First-principles data

compound; case; method; remark; activation energy of the defect's diffusivity (charge +1, 100 to 400 °C) [eV]; log10 of the diffusivity's Arrhenius prefactor in cm²/s (charge +1, 100 to 400 °C)
interstitial H in a-InGaZnO4 cooled at a rate of 3 K ps⁻¹; 168-atom sample no. 5; HISS + transition-state theory with r2SCAN prefactors; "a learned potential made the glass; the activation energy is too high, to judge by measurements"; 1.06; -1.6